1. Sr-Rh-Pt compound SrRhPt in Imma: r²SCAN electronic density of states at the Fermi level N(E_F) 0.50 per eV per atom